formula, space group, case, method, remark, result
rocksalt-structured AlN with 8.33% of its cation sites taken by Zn and 8.33% by Ge, -, "0 GPa, Al₄₀Zn₄Ge₄N₄₈ quasirandom supercell, single configuration", DFT-LDA, the same calculation in r2SCAN+rVV10 missed its lab check, ΔE vs. wurtzite (B4) 299.7 meV per formula unit
cobalt interstitial in amorphous ZrSiO₄, -, "charge state +2, EF at midgap, averaged over the lowest-energy site of each cell", HSE06 on r2SCAN geometries, not checked against measurements; a learned potential made the glass, solution energy relative to a free Co atom -4.42 eV
wurtzite AlN, P63mc, "Si on Al's site next to Zr on Al's site, charge 0, spin 1, about C1 symmetry, nucleus: Al with 4 N at 1.84 to 1.90 Å, 3.22 Å from the atom with the most spin", PBEsol on HSE06 geometries, -, ²⁷Al nuclear quadrupole coupling constant (NQCC) -2.77 MHz; integrated spin magnetization in the atom's Voronoi volume 0.018 electrons
a-InGaZnO (In:Ga:Zn = 2:1:1), -, "Zn atom (bonded to 4 O; 2.59 Å from the defect) at interstitial H (charge +1; as a hydroxyl; nearest metals Zn at 2.6 Å, In at 2.7 Å, In at 3.0 Å, In at 3.0 Å and In at 3.0 Å)", LAK on r2SCAN geometries, "such values missed their lab check; a learned potential made the glass; includes a lasting rearrangement of the glass; the sign means little, as η is near 1", nuclear quadrupole coupling constant C_Q of ⁶⁷Zn -16.8 MHz
amorphous indium gallium oxide with an atomic In:Ga ratio of 2:1, -, "In atom (bonded to 6 O; 3.86 Å from the defect) at an O vacancy holding one H (charge -1; as H on metal; the missing O was bonded to 2 In and 2 Ga; nearest metals In at 1.9 Å, Ga at 1.9 Å, Ga at 2.1 Å, In at 2.6 Å and Ga at 3.5 Å)", LAK on r2SCAN geometries, "such values missed their lab check, which had only other elements; a learned potential made the glass; metals trap two of the electrons, and in HSE06 such forms are almost never as stable as charge +1", ¹¹⁵In quadrupolar coupling constant C_Q 166 MHz
slab of Si₀.₅Ge₀.₅(100)-(2×1) with one Cl at each end of every surface dimer, -, "one impact of a neutral 5 eV H atom, incident along the surface normal, on a trajectory passing 0.53 Å from the Cl atom 2.0 Å above the top and 1.22 Å from the Ge atom at the top, substrate at 0 K", r2SCAN molecular dynamics, "not checked against measurements; one trajectory, not a mean", number of broken bonds remaining in the slab 0.00
P21/c monoclinic phase of ZrO₂ with Ho dopants at 6.25% of cation sites and charge-neutralizing O vacancies at 1.56% of sites, -, "0 GPa, Zr₃₀Ho₂O₆₃ quasirandom supercell, single configuration", r2SCAN+rVV10, not checked against measurements, Hill-averaged bulk modulus 181 GPa; G_VRH 87 GPa
otherwise H-passivated Si(001)-(2×1) surface, -, "band of the symmetric Ge-H stretch of GeH2 bonded to two Ge (one mode per cell) at the reacting site after the step Ge2H6(g) → Ge2H5* + H* (at the two atoms of one dimer (bare Ge and bare Ge)), lateral cell size 2.4 nm²", rev-vdW-DF2, not checked against measurements; the product may have lower forms, IR band intensity per simulation cell (electric field along the surface normal) 19 km/mol
"initially bare TiN(100), then modified (N replaced by O: 1.4 per nm²)", -, "recoil ejection of O from the surface, kick along the outward normal to the O atom, which has 5 O-Ti bonds to the surface and lies 0.14 Å below the highest atom, 0.71 nm² cell at 0 K", r2SCAN+rVV10 on r2SCAN geometries, not checked against measurements, ΔE for removal of neutral O to infinity (all atoms frozen) 8.10 eV
bare zinc-blende ZnS(110), -, "C atom (bonded to H and 2 C; one of 5 alike) of intact adsorbed aniline, adsorbed at a surface density of 0.82 × 10¹⁴ per cm²", PBEsol ΔSCF on r2SCAN+rVV10 geometries, not checked against measurements, "core-level C 1s binding-energy shift relative to C bonded to H and 2 C in gaseous aniline, a mean over 5 such atoms 0.17 eV"
substitutional Mn on the Si sublattice at the Σ9 (221)[1-10] symmetric tilt boundary in fluorite CoSi₂, -, boundary loaded with 0.79 solute atoms per nm², DFT (PBEsol), not checked against measurements, "E_seg (best site, relative to the matching site in bulk CoSi₂, negative if bound) -1.15 eV"
wurtzite GaN, "P6₃mc, No. 186", "Cd_Ga–Fe_Ga center, charge 0, spin 2, about C1 symmetry, nucleus: Ga with 4 N at 1.93 to 1.99 Å, 3.17 Å from the atom with the most spin", hybrid DFT (HSE06), the isotropic part lacks core polarization, gallium-69 hyperfine parameter along the principal axis of weakest coupling 11.9 MHz; gallium-69 hyperfine parameter along the principal axis of second-strongest coupling 12.2 MHz; largest-magnitude principal value of the ⁶⁹Ga hyperfine tensor 13.2 MHz
the aqueous cleavage of the Si-O bond of Si(NH2)(OH)2-OSiH3 (a cluster model of silicon oxynitride) by OH⁻ with N(CH3)4⁺, -, "3 further explicit waters, etchant at 1 mol/L, its parts already together, associative path", ωB97M-V/SMD//B3LYP-D4, this method missed its lab check, electronic energy of the third intermediate (an adduct) with respect to the isolated reactants -98.6 kJ/mol; TS4 electronic energy relative to infinitely separated reactants (Si-O bond scission) -46.5 kJ/mol; ΔEel(separated reactants → product complex) -92.0 kJ/mol
the reaction SiFI* → SiF* + I* on Si-terminated Mo5Si3(110), -, -, r2SCAN+rVV10//rev-vdW-DF2, the same calculation in rev-vdW-DF2 missed its lab check, activation barrier relative to the adsorbed reactant 0.31 eV
GaMe3 adsorbed on bare 4H-SiC(11-20), -, "coverage 0.93 per nm², reacted: split into GaC2H6 (on C) and CH3 (on Si), 1 Ga-C bond opened", r2SCAN+rVV10, this method missed its lab check; other products may be lower, reactive adsorption energy from the gas (negative if exothermic) -3.31 eV
gas-phase ligand exchange CpRu(CO)2Et + GeH₄ → CpRu(CO)2H + GeH₃CH₂CH₃, -, -, transition-state theory with Eckart tunneling on r2SCAN-D4//ωB97X-D3(BJ), "not checked against measurements; part of the path wasn't followed, so the barrier may be higher", log₁₀ of the rate coefficient in cm³ molecule⁻¹ s⁻¹ at 100 °C in the high-pressure limit -39.0; log₁₀ of the rate coefficient in cm³ molecule⁻¹ s⁻¹ at 200 °C in the high-pressure limit -33.5; log₁₀ of the rate coefficient in cm³ molecule⁻¹ s⁻¹ at 300 °C in the high-pressure limit -30.0; log₁₀ of the rate coefficient in cm³ molecule⁻¹ s⁻¹ at 400 °C in the high-pressure limit -27.4